Computed values

tetragonal ordered BeS<sub>0.5</sub>Se<sub>0.5</sub> (space group P-4m2), under an applied pressure of 8 GPa
functional: r²SCAN
length of lattice vector a: 3.460 angstrom
c-axis lattice parameter: 4.887 angstrom
mass density: 3.664 g cm⁻³
average nearest-neighbor distance: 2.099 angstrom
minimum first-shell distance around Be: 2.079 angstrom
longest Be bond length in the first coordination shell: 2.158 angstrom